DFT results

Crystal	System	Functional	Remark	Imaginary vibrational frequency of H in the fixed host (lowest of three modes) [cm⁻¹]	Intermediate of the three vibrational eigenfrequencies of the H atom in a static host [cm-1]	Frequency of the highest of three localized H vibrations with the host held fixed [cm-1]
additional H atom in a-Ti$_{35}$Al$_{15}$N$_{50}$	in one cell, at the highest saddle of the easiest endless path, with nearby atoms Ti 1.73, Ti 1.84, N 2.23 Å away	DFT-r2SCAN	a learned potential made the glass	459	1224	1731
an extra H atom in amorphous TaN	in one cell, at the highest saddle of the easiest endless path, with nearby atoms N 1.31, Ta 1.90, Ta 2.38 Å away	DFT-r2SCAN	a learned potential made the glass	1288	736	1641